Computed values

As in a void of the film (site 1, with 4 Ti and 5 Si as neighbours) at a contact of amorphous Ti0.50Si0.50 on Si, sample 12 by PET-MAD (a learned potential, unrelaxed) -> E_seg relative to the bulk 0.419 eV
Si0.5Ge0.5/amorphous Ti0.50(Si,Ge)0.50 interface (sample 4) with P in place of Si at site 1 of layer 4 (neighboring atoms: 1 Ge and 3 Si) by r2SCAN (unrelaxed) -> E_seg relative to the bulk -0.33 eV, change in electron Schottky barrier height -0.572 eV